First-principles data

A (100)-oriented surface of PdIr2Si2 (P4/mbm, No. 127) (17.5 Å film) was studied in r2SCAN+SOC, where its specific surface energy equals 2.19 J m-2.